First-principles data

crystal & case & method & remark & in-plane cation–anion polar displacement magnitude δ$_∥$ at the film center [Å] & magnitude of the out-of-plane cation–anion polar displacement at the film center [Å] \\
\hline
isolated slab with 5 metal-atom layers built from bulk antipolar Pbca ZrO$_2$ in the (100) orientation & orientation given in the axes of a 10.1 × 5.3 × 5.1 Å cell, both faces clean & r2SCAN+rVV10 & not checked against measurements; it may have no barrier to the lower form; only metastable & 0.118 & 0.016 \\